{"compound": "hydroxylated wurtzite ZnO(0001), with 5.6 bridging OH per nm²", "system": "surface Zn atom (bonded to 4 O; 1.3 Å below the adsorbate-free surface's top heavy atom; Zn-O 1.93 to 2.02 Å) beside reacted SiH4 (split into SiH3 (on O) and H (on Zn)), coverage 0.92 per nm²", "method": "PBEsol ΔSCF on r2SCAN+rVV10 geometries", "remark": "its lab check passed, but had no case like this; the slab has an unscreened polarization field; the slab's own field lowers the top's lines by roughly 0.2 eV against the substrate's; other products may be lower", "XPS chemical shift of Zn 2p3/2 from the substrate component [eV]": 0.03}